{"compound": "InGaZnO4", "space_group": "P2/m", "system": "Sn on In's site next to Zn on Ga's site, Ga and Zn ordered in rows, charge 0, on the In site with 6 O at 2.17 to 2.23 Å, atom: Zn with 5 O at 1.97 to 2.29 Å, part of the defect", "method": "r2SCAN meta-GGA", "ground-state partial charge on zinc from Bader analysis [e]": 1.33, "Zn Bader charge variation ΔQ with respect to the perfect lattice [e]": 0.00}